DFT results

crystal & symmetry & theory & calculated energy gap [eV] \\
\hline
Tl3In2Cl2Br3 & Cm & LDA & 1.18 \\